Calculated properties

When a Co(Ga) center in β-gallia (Ga site with 6 O ligands, mean bond length 2.00 Å, net spin moment 2 μB when the charge is 0 and 3 μB when it is -1, metastable geometry at charge 0) is calculated with DFT-HSE06 (remark: a lower electronic state was found; the host also self-traps holes; such energies were too low in their lab check), the E_em for hole capture at q = -1 (vertical, if radiative) is 1.02 eV and the vertical absorption energy for exciting a valence band electron to the defect at charge 0 is 3.40 eV. When an ordered monolayer of the phosphonic acid C7H9O3P (R-PO(OH)2 → RPO3H* + H*, R = benzyl, H* on a surface anion) on bare monoclinic ZrO2(-111) is calculated with optB88-vdW on rev-vdW-DF2 geometries (remark: not checked against measurements; a small difference, which magnifies errors; at one density or more, a proton has passed between the heads, so the equation gives their average form; at one density or more, protons moved, so the layer isn't quite the equation's product), the ΔE per added molecule (2.25 → 4.51 molecules/nm², ΔE < 0 favorable) is -2.1 eV. We ran DFT-r2SCAN on the Ni(i)-Se(Si) associate in silicon (net spin moment: 1 μB for charge +1, 0 μB for charge 0) (remark: such values missed their lab check) and found that its 0 K emission peak width (FWHM) for capture of a CBM electron by the +1 charge state is 0.05 eV and its spectral width of the emission at T = 0 K (h⁺ capture, initial q = 0) is 0.06 eV. When Si–N bond cleavage in SiF3-NHBH2 (a cluster model of SiBN) by HF2⁻ in aqueous solution (3 additional explicit H₂O, etchant at 1 mol L⁻¹, associative reaction path) is calculated with ωB97M-V/SMD//B3LYP-D4 (remark: this method missed its lab check; no saddle was found, so a constrained structure stands in for it), the electronic energy of TS1 (Si–F bond formation) relative to the isolated reactants is -28.8 kJ/mol.